Simulation summary

1. tetragonal Au$_{2}$GeInLa in P4/nmm: r2SCAN N(E$_{F}$) 0.34 per eV per atom
2. YScPdPt in F-43m: r2SCAN volume-normalized absorption cross section of a small nanosphere in water (400–700 nm) 33 μm²/μm³, volume-normalized absorption cross section of a small nanosphere in water (700–1350 nm) 7.6 μm²/μm³
3. cubic Cs$_{4}$F$_{12}$Hg$_{3}$K in Im-3m: r2SCAN calculated band-gap energy 0.00 eV
4. orthorhombic PuS$_{4}$Sr$_{2}$ in Pbam: r2SCAN+rVV10 shifted to the HSE06 gap zero-frequency electronic refractive index 2.41, optical dielectric constant 5.80, optical constant n at 589 nm 2.66, birefringence Δn at long wavelengths 0.159, birefringence at a wavelength of 589 nm 0.233, direct optical absorption onset E$_{onset}$ at 1 μm⁻¹ 1.80 eV
5. BaSb2Se4 in Cmcm: r2SCAN+rVV10 average Bader charge of Ba 1.45 e, average Bader charge of Sb 1.06 e, average Bader charge of Se -0.89 e
6. Sr2Pd3CuAs4 in P-4m2: r2SCAN energy width ΔE of the hyperbolic window 0.00 eV, mean interband ε″ (800–2500 nm) 35
7. triclinic C$_{10}$H$_{6}$CuN$_{6}$O$_{8}$ in P-1: r2SCAN+rVV10 density-of-states mass of conduction electrons 18 m₀, effective density of states in the conduction band at room temperature 1.9e+21 cm^-3, energy offset of the next same-spin conduction band 0.10 eV, hole DOS effective mass 18 m₀, N$_{V}$ (300 K) 2e+21 cm^-3, valence-band separation E$_{v1}$ − E$_{v2}$ within the VBM spin channel 0.40 eV
8. monoclinic C$_{2}$O$_{4}$Rb$_{2}$ in P2$_{1}$/c: r2SCAN shifted to the HSE06 gap n (E ∥ b, λ = 589 nm) 1.56, 589 nm refractive index for polarization 35° off the c-axis 1.57, RI at 589 nm (vibration direction 43° from a) 1.59